According to DFT-HSE06, O-site N near the a-Al2O3/a-InGa3Zn2O8 interface (5.2 Å into the amorphous Al2O3 from interface 1, at a site bonded to 4 Al) (remark: one site in one model; this method missed its lab check) has an isotropic HFCC (14N) of the atom with the largest spin population, charge state 0 of 25.6 MHz.
According to optB88-vdW on rev-vdW-DF2 geometries, an ordered monolayer of the phosphonic acid C10H6F17O3P (R-PO(OH)2 → RPO3H* + ½ H2, R = 1H,1H,2H,2H-perfluorodecyl) on pristine (0001) facet of Ti (3.37 molecules per nm², 1 per cell) (remark: not checked against measurements; r2SCAN+rVV10's magnetism here may be an artefact; a packing with broken molecules is lower, so the layer may not last; without spin, though the layer may be magnetic) has a ΔE_rxn per molecule (vs uncoated surface + gas, negative if favourable) of -5.26 eV.
At the RPBE on r2SCAN+rVV10 geometries level, one Re atom on free-standing monolayer 1H-MoS2 with Nb in place of one Mo (remark: not checked against measurements; a trap on the path costs more to leave; assumes that the spin changes freely) shows a through-sheet diffusion barrier from where the atom lands of 2.09 eV.
According to BEEF-vdW on rescaled rev-vdW-DF2 geometries, oxygen outdiffusion at the tungsten (110) surface (the most weakly bound atom of an adsorbed layer of 10.5 O atoms/nm² (6 per cell), with the others left on the surface, from its most stable site 2.15 to 4.3 Å deep to that up to 2.15 Å deep) (remark: not checked against measurements; not the effective barrier, as the route passes a lower minimum that would trap the atom) has a transition-state energy relative to the initial state, excluding zero-point energy of 0.68 eV.
At the HISS level, a V_O–H pair near the SiO2/GaN heterointerface on the polar faces (5.8 Å into the amorphous SiO2 from interface 1, the Ga face, (0001), of GaN against SiO2) (remark: one site in one model; includes a wider rearrangement of the stack; not checked against measurements) shows an E_b(H) at constant q = +1 (vs. free H atom, E_b > 0 means bound) of 4.33 eV.
According to HSE06 on r2SCAN+rVV10 geometries, rock salt AlN with Be on 8.33% of the cation sites and Ti on 8.33% of the cation sites (stress-free, one quasi-random Al40Be4Ti4N48 cell) (remark: this method missed its lab check) has a calculated VBM–CBM gap (counting any defect levels) of 2.54 eV.
At the DFT-r2SCAN level, one impact of a neutral 50 eV Ar atom on (100) face of Si0.5Ge0.5 with a dimer reconstruction of 2×1 periodicity and one chemisorbed chlorine per dimer atom (incident at 75° from the normal, on a line that passes 1.85 Å from Cl 1.9 Å above the top and 1.08 Å from Cl 2.0 Å above the top, slab at 0 K, at the moment of the greatest force on the projectile) (remark: not checked against measurements; one trajectory, not a mean) shows a potential energy relative to the slab at rest and the projectile at infinity of 7.02 eV.
At the HSE06 ΔSCF on r2SCAN+rVV10 geometries level, an F atom (in CF; bonded to C) of reacted CF2 (split into CHFO (with OH from the slab, on Zr) and F (on Zr)) on hydroxylated (-111) surface of monoclinic ZrO2 with 4.5 bridging OH groups per nm² (coverage 0.75 per nm²) (remark: not checked against measurements; other products may be lower; less sure, as electrons probably drifted into a level that the hole pulls down) shows a F 1s binding energy shift relative to F bonded to C in gas-phase CF2 of -1.89 eV.
According to RPBE, a 4-atom Ti cluster on Ag(111) (unreacted with the surface) (remark: the same calculation in r2SCAN+rVV10 missed its lab check) has a ΔE(upright or heaped − flat-lying) of 0.02 eV.
At the ωB97M-V//ωB97X-D3(BJ) level, gaseous AsH2(NiPr2) (name: (diisopropylamino)arsine) (remark: not checked against measurements; spin-contaminated; the ion is at best metastable) shows an E(neutral) − E(anion) at the anion's equilibrium geometry of 1.09 eV.
According to DFT-r2SCAN, Cl on C's site next to interstitial O in 4H-SiC (space group P63mc) (4H polytype, charge -1, on the C site with 4 Si at 1.89 Å) (remark: such values missed their lab check) has an average initial-state C 1s core-level shift (CLS, binding-energy scale) from pristine bulk for 2 atoms in the shell 2.9 Å from the defect center, lower in value of the shell's 2 environments of -0.84 eV, an average initial-state C 1s core-level shift (CLS, binding-energy scale) from pristine bulk for 2 atoms in the shell 2.9 Å from the defect center, higher in value of the shell's 2 environments of -0.35 eV, an initial-state C 1s core-level binding energy shift relative to the pristine crystal for an atom 3.5 Å from the defect center of -0.14 eV, a ΔE_B(C 1s) relative to the perfect crystal (initial state, mean of 2 atoms 3.6 Å from the defect centre) of -0.57 eV, an initial-state C 1s core-level binding energy shift relative to the pristine crystal for an atom 3.8 Å from the defect center of -0.32 eV and an initial-state C 1s core-level binding energy shift relative to the pristine crystal for an atom 4.8 Å from the defect center of -0.57 eV.
According to rev-vdW-DF2, PF3 adsorbed on an IrSi(011) slab (axes b < a < c), Si-terminated and precovered with 10.2 P per nm² (1.57 nm² cell) (remark: the surface itself rearranges; the layer rearranges into a higher form than its reference, and a lower one may exist) has an adsorbate net charge from Bader charge analysis of -0.44 e, a Δφ on adsorption of 0.17 eV and a maximum harmonic vibrational wavenumber of the adsorbate of 797 1/cm.